tetragonal CoFeNiPt [I-4m2, #119], neutral Ni on the Co site (Ni(Co)), 32-atom cell
functional: DFT-r2SCAN
avg. 1NN radial relaxation around the defect (+ outward, − inward): -0.005 angstrom
maximum change in position of a host atom: 0.018 angstrom